First-principles data

crystal	symmetry	system	method	remark	isotropic ¹⁷⁷Hf hyperfine coupling a [MHz]	axial ¹⁷⁷Hf hyperfine coupling b (A∥ = a + 2b) [MHz]
monoclinic zirconium oxide	-	Cl-Hf pair (Cl_O–Hf_Zr), charge 0, spin 1/2, on the O site with 3 Zr at a mean 2.09 Å, about C1 symmetry, nucleus: Hf with 6 O at 2.03 to 2.34 Å and 1 Cl at 2.42 Å, part of the defect, 4.63 Å from the atom with the most spin	PBEsol on HSE06 geometries	hardly checked against measurements for such a metal; the isotropic part lacks core polarization	1.23	0.14
monoclinic HfO2	P21/c	Ba on Hf's site next to Ti on Hf's site, charge -1, spin 1/2, about C1 symmetry, nucleus: Hf with 7 O at 1.98 to 2.31 Å, 2.23 Å from the atom with the most spin	DD-PBE0 on HSE06 geometries	this charge is never the stable one; the isotropic part lacks core polarization	-17.3	0.56
wurtzite AlN	P63mc	Hf on Al's site next to interstitial N, charge +1, spin 1/2, about C1 symmetry, nucleus: Hf with 6 N at 2.02 to 2.68 Å, part of the defect, 2.05 Å from the atom with the most spin	HSE06	the isotropic part lacks core polarization	-16.1	1.60
alpha-aluminium oxide	-	Ca-Hf pair (Ca_Al–Hf_Al), charge -1, spin 1/2, about C3 symmetry, nucleus: Hf with 6 O at 2.06 to 2.13 Å, part of the defect and with the most spin	PBEsol on HSE06 geometries	hardly checked against measurements for such a metal; the orbital term is left out, and may be large; the isotropic part lacks core polarization	96.6	13.3
ordered Hf0.5Zr0.5O2	Pc, #7	F-Ta pair (F_O–Ta_Hf), polar orthorhombic phase, Hf and Zr in alternate (001) planes, charge -1, spin 1/2, on the O site with 2 Hf and 2 Zr at a mean 2.19 Å, about C1 symmetry, nucleus: Hf with 7 O at 2.09 to 2.29 Å, 3.32 Å from the atom with the most spin	r2SCAN on HSE06 geometries	hardly checked against measurements for such a metal; this charge is never the stable one; the isotropic part lacks core polarization	-9.03	1.52
cubic indium sesquioxide	-	Hf-F pair (Hf_In–F_i), charge +1, spin 1/2, on the In site with 6 O at a mean 2.19 Å, about C1 symmetry, nucleus: Hf with 1 F at 2.07 Å and 6 O at 2.07 to 2.17 Å, part of the defect, 2.12 Å from the atom with the most spin	DD-PBE0 on HSE06 geometries	a lower, rearranged state exists; the isotropic part lacks core polarization	-15.2	0.50